| formula | symmetry | system | method | remark | result |
|---|---|---|---|---|---|
| cubic RuV₂Ti | F4̄3m | P = 6 GPa | HISS | - | lowest zone-center optical phonon frequency (negative if imaginary) 172.5 cm-1 |
| rhombohedral ZnCuIrSr | R3m | uniaxially strained by -1% along [11̄00] | HSE06 | - | calculated energy band gap 0.0 eV |
| trigonal Zr₂Ta₃CN₄ | P3m1 | in the Ta₃Nb₂CN₄ lattice | r2SCAN | - | average distance from each atom to its closest neighbor 2.203 Å; mean distance between the zirconium site and the 6 closest atoms 2.292 Å |
| rhombohedral Rh₃PtSr₂ | R3̄m | - | r2SCAN+SOC | - | cell volume per atom 19 Å³ per atom |
| rhombohedral Si₅C₃ | R3m | uniaxially strained by +1% along [0001] | r2SCAN | - | cell volume per atom 12 Å³ per atom |
| orthorhombic CdCu₂GeS₂Te₂ | Fmm2 | - | r2SCAN | doubtful: the gap is so narrow that the bands may be inverted | hole eff. mass (directional harmonic avg.) 0.216 m_0 |
| argutite (GeO₂) | - | uniaxially strained by -1% along [001] | r2SCAN | - | avg. transverse strain εT 0.339 % |
| orthorhombic Hg₃SnSe₂Te₂ | Fmm2 | - | HSE06 | without LO-TO splitting | ω_max(Γ) 137 cm-1 |
| NaLiZrF6 | P312 | - | AM05 | doubtful | hole eff. mass (directional harmonic avg.) 6.823 m_0 |
| trigonal SiGe₄C | P3m1 | uniaxially strained by +2.25% along [11̄00] | HSE06 | without LO-TO splitting | ω_max(Γ) 659 cm-1 |
| Sr5MgO6 | C2/m | - | HSE06 | - | calculated minimum direct band gap 4.965 eV |
| monoclinic BiAg₂AsO₆ | C2 | uniaxially strained by +2.4% along [100] | PET-OMat-S (machine-learned potential) | - | energy difference ΔE with respect to the unstrained lattice 2.949 meV per atom; σ (uniaxial, tension positive) 2.766 GPa |